Simulation summary

With HSE06 hybrid DFT, we obtain for monoclinic Ni2MnSe3 (space group #11) a calculated bandgap energy of 0.0 eV.